## the reaction Ir(cod)Cp(g) + 69/4 O2(g) → Ir(s) + 13 CO2(g) + 17/2 H2O(g), cod: 1,5-cyclooctadiene
ωB97M(2) with measured sublimation enthalpies results
remark: the same calculation in ωB97M-V missed its lab check
enthalpy change of the reaction at 298 K: -74.40 eV

## layer of adsorbed N(CH$_{3}$)$_{2}$ on Al-terminated D0₂₃-ZrAl$_{3}$(110), 1.47 nm² cell
rev-vdW-DF2 results
work function at a coverage of 0.7 per nm²: 3.85 eV
mean atoms-in-molecules (Bader) net charge per adsorbate at 0.7 per square nanometre: -0.92 e
work function at a coverage of 1.4 per nm²: 3.55 eV
mean atoms-in-molecules (Bader) net charge per adsorbate at 1.4 per square nanometre: -0.93 e
work function at a coverage of 2.0 per nm²: 3.30 eV
mean atoms-in-molecules (Bader) net charge per adsorbate at 2.0 per square nanometre: -0.94 e

## hydroxylated wurtzite ZnO(0001) (5.6 bridging OH/nm²), O atom (in ClHOSn; bonded to H and Sn, and to Zn of the surface; donating an H bond to O) of the adsorbed product of the step O-SnCl3* + H2O → O-SnCl2(OH)* + HCl (earlier: SnCl4 binds at O-H and loses Cl as HCl), coverage 0.92 per nm²
r2SCAN+rVV10 results
remark: the slab has an unscreened polarization field; the product may have lower forms
bonded O–H distance: 0.99 Å
bonded O–Sn distance: 2.09 Å
O(adsorbate)-Zn(surface) bond distance: 2.01 Å
r(H···O) as hydrogen-bond donor: 1.79 Å
height h above the top non-H atom of the adsorbate-free slab: 0.8 Å

## 4H-SiC, complex of substitutional gallium on the silicon site and substitutional chlorine on the carbon site, 4H polytype, charge -2, C1 symmetry, atom: the defect's Cl, with 3 Si and 1 Ga as neighbours
r2SCAN meta-GGA results
maximum eigenvalue of the atom's 3×3 on-site Hessian block (all other atoms frozen): 13.8 eV/Å²
self-force constant along the middle principal axis with the rest of the lattice frozen: 11.0 eV/Å²
on-site force constant along the softest direction (all other atoms fixed): 7.17 eV/Å²

## amorphous oxide of In and Zn in the atomic ratio 1:5, Zn atom (bonded to 4 O; 3.78 Å from the defect) at interstitial H (charge -1; as H on metal; nearest metals Zn at 1.7 Å, Zn at 1.8 Å, Zn at 2.2 Å, Zn at 2.7 Å and Zn at 2.7 Å)
HSE06 on r2SCAN geometries results
remark: such values missed their lab check; a learned potential made the glass; usually not the lowest form at this charge
⁶⁷Zn NQCC (C_Q): 10.1 MHz

## a single Hf adatom at a B step (with a triangular microfacet) of Ag(111)
transition-state theory on PBEsol with r2SCAN+rVV10's prefactor results
remark: the same calculation in r2SCAN+rVV10 missed its lab check on barriers; the adatom is metastable, as it's lower once it enters or rearranges the surface; only a scale, as the barrier is under 3 kT
adatom jump rate per path on the terrace at 25 °C: 5.3e+11 s⁻¹
adatom jump rate per path on the terrace at 100 °C: 6.4e+11 s⁻¹
adatom jump rate per path on the terrace at 250 °C: 8e+11 s⁻¹
adatom jump rate per path on the terrace at 400 °C: 9.1e+11 s⁻¹

## diamond (C), complex of substitutional nitrogen and substitutional germanium, charge 0, spin 1/2, about Cs symmetry, nucleus: C with 4 C at 1.53 to 1.55 Å, 2.35 Å from the atom with the most spin
r2SCAN on HSE06 geometries results
net spin within the atom's Voronoi cell: 0.019 electrons

## hexagonal La2O3 [P-3m1], In on La's site
r2SCAN with HSE06 band edges results
remark: a further charge may be stable; the carriers may be the host's own; a charge may not be stable
q$_{max}$ (stable charge states): 2 e

## O vacancy near the amorphous SiO$_{2}$/amorphous InGaZnO$_{4}$ interface (model 2), 1.8 Å into the amorphous SiO2 from interface 1, total charge 0, reaction: among the atoms of Si-Si + NH3, a step that breaks Si-H and N-H and forms Si-H and N-H
r2SCAN+rVV10 results
remark: one path at one site in one model; only one step of a longer route, starting from an intermediate; not checked against measurements
reaction energy: 0.00 eV

## wurtzite Al$_{0.75}$Y$_{0.25}$N(0001) film sandwiched between Hf-terminated HfN(111) electrodes under short-circuit conditions, 8 cation planes thick, ordered alloy with zigzag chains of the rarer cation, rock-salt HfN strained to fit the film, abrupt single-domain model
r2SCAN+rVV10 results
remark: not checked against measurements
principal strain ε$_{min}$ of the electrode constrained to the film lattice (negative if compressive): 0.8 %
upper principal value of the electrode's lattice-mismatch strain when fitted to the film (positive if stretched): 4.8 %

## sublimation 1/2 Al2(C7H17N2O)2(Me)4(s) → AlC9H23N2O(g) (C7H17N2O has SMILES CN(C)CC([O-])CN(C)C), molecular crystal, space group P-1, 1 formula unit per primitive cell, hypothetical packing copied from the In analogue, an ordered model of a disordered crystal
rev-vdW-DF2 results
remark: this method missed its lab check on differences between like compounds; this functional's sublimation energies depend on the pseudopotentials
ΔH$_{subl}$ at T = 298 K: 126.3 kJ/mol

## initially unmodified, bare monoclinic WO$_{3}$(001) in which 3.7 O per square nanometre have each given way to 2 Cl, 1.08 nm² cell
r2SCAN+rVV10 results
mean Bader charge of added Cl bonded to 1 W: -0.46 e
mean Cl-W bond length for added Cl bonded to 1 W: 2.306 Å